Na6Be2O5 (P42/mnm) by r2SCAN shifted to the HSE06 gap => direct absorption onset at α = 1 μm⁻¹ 4.09 eV, calculated absorption onset relative to the band gap 0.51 eV, direct absorption onset at α = 10 μm⁻¹ 5.14 eV, α_dir(589 nm) 0.00 per μm, maximum theoretical PV efficiency for a 0.5-micrometer-thick absorber (direct absorption only) 0.0 %
Na3SmY2S6 (C2/m) by r2SCAN shifted to the HSE06 gap (remark: 4f levels left out) => direct absorption onset at α = 1 μm⁻¹ 3.97 eV, calculated absorption onset relative to the band gap 0.76 eV, direct absorption onset at α = 10 μm⁻¹ 4.03 eV, α_dir(589 nm) 0.00 per μm, maximum theoretical PV efficiency for a 0.5-micrometer-thick absorber (direct absorption only) 0.1 %
YbBr2 (ytterbium(II) bromide) (Pbca) by r2SCAN shifted to the HSE06 gap+SOC => direct absorption onset at α = 1 μm⁻¹ 3.05 eV, calculated absorption onset relative to the band gap 0.28 eV, direct absorption onset at α = 10 μm⁻¹ 3.29 eV, α_dir(589 nm) 0.00 per μm, maximum theoretical PV efficiency for a 0.5-micrometer-thick absorber (direct absorption only) 4.4 %
MgTi2O5 (magnesium dititanate) (C2/c) by r2SCAN shifted to the HSE06 gap => direct absorption onset at α = 1 μm⁻¹ 4.55 eV, calculated absorption onset relative to the band gap 0.21 eV, direct absorption onset at α = 10 μm⁻¹ 4.64 eV, α_dir(589 nm) 0.00 per μm, maximum theoretical PV efficiency for a 0.5-micrometer-thick absorber (direct absorption only) 0.0 %
SrPuF5 (C2/c) by r2SCAN shifted to the HSE06 gap => direct absorption onset at α = 1 μm⁻¹ 3.43 eV, calculated absorption onset relative to the band gap 0.01 eV, direct absorption onset at α = 10 μm⁻¹ 6.24 eV, α_dir(589 nm) 0.00 per μm, maximum theoretical PV efficiency for a 0.5-micrometer-thick absorber (direct absorption only) 0.9 %
triclinic tungstic oxide (P-1) by r2SCAN shifted to the HSE06 gap => direct absorption onset at α = 1 μm⁻¹ 3.59 eV, calculated absorption onset relative to the band gap 0.60 eV, direct absorption onset at α = 10 μm⁻¹ 3.99 eV, α_dir(589 nm) 0.00 per μm, maximum theoretical PV efficiency for a 0.5-micrometer-thick absorber (direct absorption only) 1.3 %
CoTe2O5 (Pnma) by r2SCAN+U shifted to the HSE06 gap => direct absorption onset at α = 1 μm⁻¹ 3.86 eV, calculated absorption onset relative to the band gap 0.15 eV, direct absorption onset at α = 10 μm⁻¹ 4.13 eV, α_dir(589 nm) 0.00 per μm, maximum theoretical PV efficiency for a 0.5-micrometer-thick absorber (direct absorption only) 0.3 %
ZnBeS2 (Pmn21) by r2SCAN shifted to the HSE06 gap => direct absorption onset at α = 1 μm⁻¹ 4.68 eV, calculated absorption onset relative to the band gap 0.77 eV, direct absorption onset at α = 10 μm⁻¹ 5.29 eV, α_dir(589 nm) 0.00 per μm, maximum theoretical PV efficiency for a 0.5-micrometer-thick absorber (direct absorption only) 0.0 %
CaAs2O6 (P63/mcm) by r2SCAN shifted to the HSE06 gap => direct absorption onset at α = 1 μm⁻¹ 6.12 eV, calculated absorption onset relative to the band gap 0.47 eV, direct absorption onset at α = 10 μm⁻¹ 6.52 eV, α_dir(589 nm) 0.00 per μm, maximum theoretical PV efficiency for a 0.5-micrometer-thick absorber (direct absorption only) 0.0 %
BaSr2V2O8 (R-3m) by r2SCAN shifted to the HSE06 gap => direct absorption onset at α = 1 μm⁻¹ 5.47 eV, calculated absorption onset relative to the band gap 0.15 eV, direct absorption onset at α = 10 μm⁻¹ 5.51 eV, α_dir(589 nm) 0.00 per μm, maximum theoretical PV efficiency for a 0.5-micrometer-thick absorber (direct absorption only) 0.0 %
Na3Li5Br8 (R-3m) by r2SCAN shifted to the HSE06 gap => direct absorption onset at α = 1 μm⁻¹ 5.81 eV, calculated absorption onset relative to the band gap 0.01 eV, direct absorption onset at α = 10 μm⁻¹ 6.48 eV, α_dir(589 nm) 0.00 per μm, maximum theoretical PV efficiency for a 0.5-micrometer-thick absorber (direct absorption only) 0.0 %
Ca3CoNb2O9 (P21/c) by r2SCAN+U shifted to the HSE06 gap => direct absorption onset at α = 1 μm⁻¹ 3.90 eV, calculated absorption onset relative to the band gap 0.22 eV, direct absorption onset at α = 10 μm⁻¹ 4.30 eV, α_dir(589 nm) 0.00 per μm, maximum theoretical PV efficiency for a 0.5-micrometer-thick absorber (direct absorption only) 0.1 %
AuInF6 (P41212) by r2SCAN shifted to the HSE06 gap => direct absorption onset at α = 1 μm⁻¹ 4.76 eV, calculated absorption onset relative to the band gap 0.12 eV, direct absorption onset at α = 10 μm⁻¹ 5.77 eV, α_dir(589 nm) 0.00 per μm, maximum theoretical PV efficiency for a 0.5-micrometer-thick absorber (direct absorption only) 0.0 %
Sr3BiO3Cl3 (Pnma) by r2SCAN shifted to the HSE06 gap => direct absorption onset at α = 1 μm⁻¹ 5.23 eV, calculated absorption onset relative to the band gap 0.02 eV, direct absorption onset at α = 10 μm⁻¹ 5.25 eV, α_dir(589 nm) 0.00 per μm, maximum theoretical PV efficiency for a 0.5-micrometer-thick absorber (direct absorption only) 0.0 %
C8H24FeGe4N2S10 (I-4) by r2SCAN+rVV10 shifted to the HSE06 gap => direct absorption onset at α = 1 μm⁻¹ 3.20 eV, calculated absorption onset relative to the band gap 0.16 eV, direct absorption onset at α = 10 μm⁻¹ 3.33 eV, α_dir(589 nm) 0.00 per μm, maximum theoretical PV efficiency for a 0.5-micrometer-thick absorber (direct absorption only) 2.0 %
MnWO4 (C2/c) by r2SCAN+U+rVV10 shifted to the HSE06 gap => direct absorption onset at α = 1 μm⁻¹ 3.68 eV, calculated absorption onset relative to the band gap 0.35 eV, direct absorption onset at α = 10 μm⁻¹ 4.01 eV, α_dir(589 nm) 0.00 per μm, maximum theoretical PV efficiency for a 0.5-micrometer-thick absorber (direct absorption only) 0.8 %